Computed values

| crystal | case | method | remark | share of the named motion in the band [%] |
|---|---|---|---|---|
| amorphous SiO2 with 4.1 OH per nm² | band of the rock of CH3 bonded to N (the 2nd highest in wavenumber of 6 such; one mode per cell) at the reacting site after the step O-H* + SiMe2(NMe2)2 → O-SiMe(NMe2)2* + CH4, 1.5 nm² cell | r2SCAN+rVV10 | one small patch, and a learned potential made the glass; the product may have lower forms | 61 |